Task: estimate the harmonic transition-state theory on RPBE//rev-vdW-DF2 result for RhF6* + AlCl3* → RhF5* + AlCl3F* on RhAl(110) (Al/Rh termination) (remark: only an estimate, as no saddle converged).
Answer: log10 of the backward rate constant in s⁻¹ (300 °C, per site at unit coverages) -19.9